Simulation summary

- V_O + F near the Al2O3/GaN(0001) interface, 1.1 Å into the amorphous Al2O3 from interface 1, the Ga face, (0001), of GaN against Al2O3: DFT (r2SCAN) (remark: one site in one model; includes a wider rearrangement of the stack; a lower structure may be missing; not checked against measurements) Eb vs. free F atom (EF = EV of GaN, positive when bound) 4.73 eV, F removal energy referenced to the free atom at EF = (Ec + Ev)/2 of GaN (positive if bound) 5.91 eV
- C_O with added F near the a-Al2O3/a-InGaZnO4 interface, 1.2 Å into the amorphous InGaZnO4 from interface 1: HISS (remark: one site in one model; includes a wider rearrangement of the stack; not checked against measurements) energy released on binding a free F atom, with the defect in charge state +4 both before and after 2.14 eV